Calculated properties

Calculations on Zr3Ru [No. 223] with MS2 yield an energy of formation of -0.11 eV/atom.